First-principles data

| Compound | Space group | System | Functional | Remark | Result |
|---|---|---|---|---|---|
| WTeO3Se3 | Cmm2, orthorhombic | at 2 GPa | LDA | - | density of states within about 0.2 eV of the Fermi level 0.636 states/eV per atom |
| IrPt | R-3m, rhombohedral | +3% biaxial strain in the (10-10) plane, other dimensions held | PBEsol | - | density of states within about 0.2 eV of the Fermi level 1.494 states/eV per atom; mean Fermi velocity 4.367 10⁵ m/s; energy relative to the unstrained cell 56.89 meV/atom; mean in-plane stress, positive in tension 19.10 GPa |
| InGaSe2 | P4/mmm | - | SCAN | - | density of states within about 0.2 eV of the Fermi level 0.372 states/eV per atom |
| rock-salt ZnTe | Fm-3m | - | PBEsol | - | density of states within about 0.2 eV of the Fermi level 0.496 states/eV per atom; mean Fermi velocity 6.754 10⁵ m/s |
| SrZnAl2As | P3m1, trigonal | - | PBEsol | - | density of states within about 0.2 eV of the Fermi level 0.258 states/eV per atom |
| Au3Ag3Sb2 | P-6m2 | - | PW91 | - | density of states within about 0.2 eV of the Fermi level 0.285 states/eV per atom |
| In2GaTe2Se | Immm | +1.5% uniaxial strain along [010] | r2SCAN | - | density of states within about 0.2 eV of the Fermi level 0.338 states/eV per atom; energy relative to the unstrained cell 1.122 meV/atom; uniaxial stress, positive in tension 0.885 GPa |
| B2 VMn | - | - | PBE | - | density of states within about 0.2 eV of the Fermi level 0.372 states/eV per atom; mean Fermi velocity 4.808 10⁵ m/s; shear modulus (Hill average) 116.2 GPa; Young's modulus (Hill average) 300.1 GPa; elastic constant C11 481.3 GPa; elastic constant C12 119.8 GPa |
| RuPd | P4/mmm, tetragonal | - | r2SCAN | - | density of states within about 0.2 eV of the Fermi level 1.429 states/eV per atom; mean Fermi velocity 4.192 10⁵ m/s |
| AuNiPdSn | P3m1, trigonal | - | PBE+SOC | - | density of states within about 0.2 eV of the Fermi level 0.518 states/eV per atom; mean Fermi velocity 4.497 10⁵ m/s |
| Cs2NiAuF6 | Fm-3m, cubic | - | PBE | doubtful | density of states within about 0.2 eV of the Fermi level 0.163 states/eV per atom; spin polarisation near the Fermi level 88.67 % |
| tantalum disulfide | - | 2D form, on the lattice of TaSe2 | PBE | - | density of states within about 0.2 eV of the Fermi level 0.571 states/eV per atom |
| Sr2RuPbO6 | I4/m, tetragonal | on the lattice of Sr2RuSnO6 | PBE | - | density of states within about 0.2 eV of the Fermi level 0.244 states/eV per atom; spin polarisation near the Fermi level -81.48 %; largest spin moment on one atom 1.527 μB |
| ZnHgTe2 | P4/mmm | - | PBEsol | - | density of states within about 0.2 eV of the Fermi level 0.413 states/eV per atom; mean Fermi velocity 8.495 10⁵ m/s |
| LuFeTe3 | Pm-3m, cubic | on the lattice of LaFeTe3 | LDA | - | density of states within about 0.2 eV of the Fermi level 1.377 states/eV per atom; spin polarisation near the Fermi level -43.90 %; largest spin moment on one atom 1.710 μB |
| AgNiCuAl | P4mm | - | LAK | - | density of states within about 0.2 eV of the Fermi level 0.371 states/eV per atom |